Calculated properties

gas-phase reaction V(NMe2)4 + HF → VF(NMe2)3 + HNMe2 / PBE0-D3(BJ) / magnitude of the transition state's imaginary frequency: 230 cm-1 / F-H distance in the transition state (breaking bond): 1.182 Å / V-N distance in the transition state (breaking bond): 2.007 Å / N-H distance in the transition state (forming bond): 1.215 Å / V-F distance in the transition state (forming bond): 2.791 Å
α-cristobalite SiO2(101) with 4.9 Q³ silanols/nm², Si atom (in C4H12NO3Si; bonded to N and 2 C, and to O of the surface) of the adsorbed product of the step O-SiMe2(NMe2)* + O3 → O-SiMe(NMe2)(CH2-OOOH)* (earlier: SiMe2(NMe2)2 binds at O-H and loses NMe2 as HNMe2), adsorption density 0.61 nm⁻² / PBEsol ΔSCF on r²SCAN+rVV10 geometries (remark: not checked against measurements; the product may have lower forms) / core-level Si 2p3/2 binding-energy shift (relative to Si bonded to 2 N and 2 C in gaseous SiMe2(NMe2)2): 1.20 eV
dissociative ionization of gaseous CF2CFCF2 into CF2CFCF + F⁺ + 2 e⁻ by electron impact, parent molecule: pentafluoroallyl radical / B2GP-PLYP-D3(BJ)//ωB97X-D3(BJ) (remark: not checked against measurements) / thermochemical threshold energy at 0 K: 21.66 eV
gas-phase reaction NbCl4(NEt2) → NbCl4 + NEt2 / a collision-limit estimate on PBE0-D3(BJ) (remark: not checked against measurements) / log10 of an upper bound on the high-pressure rate constant in s⁻¹ (200 °C): -6.0 / log10 of an upper bound on the high-pressure rate constant in s⁻¹ (300 °C): -1.5 / log10 of an upper bound on the high-pressure rate constant in s⁻¹ (400 °C): 1.7
isolated neutral Na–Al atom pair, ΔE = E_pair − ΣE_atom, lowest electronic state identified / scalar-relativistic CCSD(T) (remark: not checked against measurements) / interaction energy (0.1 Å apart): 10698.7 eV / interaction energy (0.125 Å apart): 7516.2 eV / interaction energy (0.15 Å apart): 5559.5 eV / interaction energy (0.2 Å apart): 3324.9 eV / interaction energy (0.25 Å apart): 2111.5 eV / interaction energy (0.3 Å apart): 1398.0 eV
gaseous HfCl2(OtBu), name: (tert-butoxo)dichlorohafnium / PBE0-D3(BJ)//ωB97X-D3(BJ) (remark: not checked against measurements) / vertical ionization energy: 7.24 eV / adiabatic ionization energy: 6.90 eV / vertical electron affinity: 0.79 eV / adiabatic electron affinity: 0.81 eV / anion vertical detachment energy: 0.93 eV
the reaction SiCl* → Cl* + Si* on Ni-terminated δ-Ni2Si(100) (axes b < a < c) / harmonic transition-state theory on r²SCAN+rVV10//rev-vdW-DF2 (remark: the same calculation in rev-vdW-DF2 missed its lab check on barriers; the surface itself rearranges; the saddle is mainly another motion than the bond's breaking) / log10 of the backward rate constant in s⁻¹ (300 °C, per site at unit coverages): 7.8
interstitial F in a stack of amorphous HfO2 between W(110) electrodes with 6.2 more O per nm², 2.2 Å from the electrode's outer plane at interface 1, 8.8×10¹³ per cm² / r2SCAN (remark: one site in one model; only its sign was checked against measurements) / shift of the electron barrier (positive if the effective work function rises): 0.01 eV
cubic PtAl2 (platinum dialuminide) (Fm-3m), fluorine trapped by the platinum vacancy / RPBE on rescaled r²SCAN geometries (remark: not checked against measurements; a lower, broken-up form of the interstitial isn't counted) / log10 of the vacancies per host atom needed to trap half of the F (100 °C): -30.4 / log10 of the vacancies per host atom needed to trap half of the F (400 °C): -17.0 / log10 of the vacancies per host atom needed to trap half of the F (800 °C): -10.8
aluminum (111) surface, bare before adsorption, with 10.9 × 10¹⁴ Cl atoms/cm² adsorbed, removal of one surface atom as AlCl2(g), 0.83 nm² supercell / RPBE//r²SCAN+rVV10 (remark: not checked against measurements; a rebuilt layer, which a real surface needn't reach; an upper bound) / removal energy (at the easiest site found, with any ligands taken from the surface): 1.72 eV
a-Ta2O5 slab with 4.7 surface OH per nm², reaction OH* + EtOH → OEt* + H2O (EtOH = ethanol), surface cell area 1.27 nm² / r²SCAN+rVV10 (remark: this method missed its lab check on barriers; one patch of a glass that a learned potential made; the slab has a lower form) / activation barrier (from the adsorbed state): 0.74 eV / transition-state energy (relative to the separated reactants): -0.46 eV
gas-phase dissociative electron attachment e⁻ + RhMeF → RhMe⁻ + F / CCSD(T)//ωB97X-D3(BJ) (remark: not checked against measurements; spin-contaminated) / thermochemical threshold energy at 0 K: 2.87 eV
bare W(110), surface W atom (bonded to 10 W, and to Ti of the adsorbate; 0.1 Å below the adsorbate-free surface's top heavy atom; W-W 2.63 to 3.27 Å, W-adsorbate Ti 3.26 Å) beside the adsorbed product of the step Ti(NMe2)4 → Ti(NMe2)3* + NMe2*, coverage 0.88 per nm² / PBEsol ΔSCF on r²SCAN+rVV10 geometries (remark: its lab check passed, but had no case like this; the product may have lower forms) / core-level W 4f7/2 binding energy (from the Fermi level, calibrated to one measured line): 31.04 eV / core-level W 4f7/2 binding-energy shift (relative to the substrate's own line): -0.35 eV
bixbyite yttrium(III) oxide, interstitial Na (Na_i), most stable configuration on the diffusion path / r2SCAN (remark: a rival form or path lies close; not checked against measurements) / relaxation volume (charge +1, Fermi level at the valence band top): 6.7 Å³ / relaxation volume (charge +1, Fermi level at the conduction band bottom): 11.1 Å³
F-doped amorphous In-Ga-O (one F_O, In:Ga = 3:1), parent site O, CN = 4: Ga (2.01 Å), In (2.07, 2.08, 2.28 Å) / HISS (remark: a learned potential made the glass; not checked against measurements; one site in one model) / reaction energy of filling the O vacancy (negative if favourable) (from ½F2, charge 0 when empty and +1 when filled, Fermi level at the conduction band minimum): -4.20 eV / reaction energy of filling the O vacancy (negative if favourable) (from ½F2, charge +2 when empty and +1 when filled, Fermi level at the conduction band minimum): -4.12 eV
CCHCHCC adsorbed on Al/Ir-terminated IrAl(110) / RPBE//rev-vdW-DF2 (remark: the same calculation in rev-vdW-DF2 missed its lab check) / formation energy (against CH4(g) and H2(g)): 8.42 eV
aqueous-phase complexation of [SbCl4(H2O)]⁻ with Cl⁻ yielding [SbCl5]²⁻ and H2O / DLPNO-CCSD(T)/CBS//B3LYP-D4 plus ωB97M-V/SMD solvation with no outer waters (remark: the same calculation in ωB97M-V/SMD missed its lab check; the method's mean absolute error on like measurements is 9.5 log units) / log10 of the binding constant at 25 °C: 3.8
cubic Rh (metallic rhodium) (Fm-3m), under (001)[100] shear, all other stress components relaxed / RPBE (remark: the same calculation in r2SCAN missed its lab check) / ideal shear strength (first peak of the true stress): 16.7 GPa
Ir substituting for Ta in amorphous Ta50Si20N30, unweighted average over sites / RPBE on r²SCAN geometries (remark: not checked against measurements; a learned potential made the glass; sites were chosen for an easy hop of the host's atom) / binding energy to a neighbouring Ta vacancy (positive if they attract): 0.10 eV / barrier to hop into a neighbouring Ta vacancy: 1.02 eV / activation energy of the vacancy hop relative to Ta's own (barrier difference less binding): -0.69 eV
gas-phase dissociative ionization e⁻ + (CH2SiH2)3 → C3H11Si3 (SMILES [CH]1[SiH2]C[SiH2]C[SiH2]1) + H⁺ + 2 e⁻, parent molecule: 1,3,5-trisilacyclohexane / PBE0-D3(BJ)//ωB97X-D3(BJ) (remark: not checked against measurements) / thermochemical threshold energy at 0 K: 17.70 eV
amorphous mixed oxide of indium, gallium and zinc in the atomic proportions 4:2:3, O atom (bonded to 1 In, 1 Ga and 1 Zn at 1.83 to 2.18 Å), quenched sample no. 3, free of defects / HSE06 on r²SCAN geometries (remark: such values missed their lab check; a learned potential made the glass) / quadrupole coupling C_Q of ¹⁷O: 3.60 MHz
the aqueous cleavage of the Si-C bond of Si(OH)2F-CH2SiH3 (a cluster model of SiC or SiCO) by HF2⁻, 3 further explicit waters, etchant at 1 mol/L, associative path / ωB97M-V/SMD//B3LYP-D4 (remark: this method missed its lab check) / Gibbs energy of the reactant complex relative to the separated reactants (25 °C): 11.3 kJ/mol / Gibbs energy of the first transition state relative to the separated reactants (Si-F forms and H transfer, 25 °C): 64.2 kJ/mol / Gibbs energy of the intermediate relative to the separated reactants (adduct, 25 °C): 22.8 kJ/mol / Gibbs energy of the second transition state relative to the separated reactants (Si-C breaks and H transfer, 25 °C): 135.0 kJ/mol / Gibbs energy of the product complex relative to the separated reactants (25 °C): -96.1 kJ/mol
trigonal Al3Ni2 (P-3m1), Ni antisite on the Al site (NiAl), crystallographic position 2d, occupied by Al in the ideal crystal / r2SCAN / relaxation volume (180-site supercell): -3.7 Å³ / distance from the defect atom to the nearest Ni atom: 2.44 Å / Bader charge of the Ni defect atom: -0.55 e
CH3NH on the silicon-terminated IrSi(011) surface, Miller index referred to axes b < a < c / rev-vdW-DF2 / net Bader charge on the adsorbate: -0.68 e / work function change on adsorption (one adsorbate per 1.57 nm²): -0.29 eV / highest harmonic wavenumber of the adsorbate: 3456 cm-1
TiHF3* → TiF3* + H* on the Al-terminated Al3Ti(110) surface / rev-vdW-DF2 (remark: this method puts whole depositions too far uphill) / reaction energy (each species adsorbed separately): 0.52 eV
isolated neutral Li–Sr atom pair, lowest electronic state found, unrestricted calculation / scalar-relativistic r²SCAN / expectation value of S² (0.8 Å apart): 3.76 / expectation value of S² (0.9 Å apart): 3.75 / expectation value of S² (1 Å apart): 3.75 / expectation value of S² (1.1 Å apart): 3.75 / expectation value of S² (1.2 Å apart): 3.75 / expectation value of S² (1.3 Å apart): 3.75
4H-SiC (P63mc), O on C's site, 4H polytype, hexagonal (h) C site, charge +1, 1 unpaired electron, no free-carrier scattering, 1e20 defects/cm³, averaged over directions / r²SCAN + T-matrix and Boltzmann transport (remark: this method missed its lab check on dopants that give free carriers; the defect's scattering is probably a little low; leaves out scattering by the defect's spin or reorientation) / lattice thermal conductivity at 200 K: 364 W/(m K) / lattice thermal conductivity at 400 K: 151 W/(m K) / lattice thermal conductivity at 600 K: 101 W/(m K)
initially adsorbate-free Ru(0001) slab with Cl added at an areal density of 11.9 nm⁻², recoil ejection of Cl from the surface, 0.76 nm² slab at 0 K, outermost Cl launched along the outward normal, 1 bond to substrate Ru / r²SCAN+rVV10 on r²SCAN geometries (remark: the same calculation in r2SCAN missed its lab check on differences between elements' cohesive energies) / frozen-atom removal energy (to take neutral Cl far away with every atom frozen): 3.11 eV
product complex of the gas-phase ligand exchange Ni(acac)2 + AlCl3 → Ni(acac)Cl + Al(acac)Cl2, triplet; acac: acetylacetonate / PW6B95-D3(BJ)//ωB97X-D3(BJ) (remark: not checked against measurements; a ground state's spin is unsure) / enthalpy at 298 K relative to the separated reactants: -197.4 kJ/mol
CuAu-I ordered InGaAs2 (P-4m2), O migration by the interstitial mechanism, an ordered alloy, path: the lowest for long-range travel within one plane, charge 0 / r2SCAN (remark: a rival form or path lies close; not checked against measurements) / lowest principal value of the saddle's elastic dipole less the ground state's orientation average (positive if it expands the crystal): -2.7 eV / middle principal value of the saddle's elastic dipole less the ground state's orientation average (positive if it expands the crystal): 1.6 eV / highest principal value of the saddle's elastic dipole less the ground state's orientation average (positive if it expands the crystal): 2.3 eV
Cl-terminated Si(100)-(2×1), one Cl per dimer atom, etch step (*Ge)(*Si)(*SiCl)SiCl → the surface without it + SiCl2(g) (SiCl2 leaving, with its neighbour's Cl; Ge in place of one of the site's Si neighbours), 1.18 nm² supercell / HSE06-D3(BJ)//r²SCAN+rVV10 (remark: r2SCAN+rVV10 missed its lab check on barriers; for the first to leave a perfect terrace) / activation barrier: 4.92 eV / reverse barrier (from the adsorbed products): 0.10 eV / overall barrier (largest rise from any state to a later one, desorption included): 5.62 eV
gas-phase reaction [InMe2(NH2)]2 → 2 InMe2(NH2) / PBE0-D3(BJ) (remark: not checked against measurements) / dissociation enthalpy at 298 K: 202.5 kJ/mol / reaction entropy at 298 K and 1 bar: 222 J/(mol K)